DFT results

| crystal | system | method | d(Ga–As) at the TS (bond formed) [angstrom] | d(Cl–Ga) at the TS (bond formed) [angstrom] | TS bond length of the Ga–Cl bond that is cleaved [angstrom] | lower bound on the TS imaginary frequency [cm⁻¹] |
|---|---|---|---|---|---|---|
| bare GaAs(110) surface | reaction GaCl3(g) → GaCl2* + Cl* (dissociative adsorption; GaCl2 goes to the As atom and Cl to the Ga atom) at two bonded surface atoms (bare Ga and bare As), 1.35 nm² cell | r2SCAN+rVV10 | 2.35 | 2.24 | 3.15 | 64 |